Computed values

AgCuAuI4 [No. 82] by HSE06 -> density of states within about 0.4 eV of the Fermi level 0.604 states/eV per atom